monoanion [TeF$_{5}$]⁻ in water solution, distorted square pyramid, spin multiplicity 1
functional: ωB97M-V/SMD//B3LYP-D4 with no outer waters
smallest Wiberg bond order among the Te–F bonds: 0.47
largest Te–F Wiberg bond order: 0.55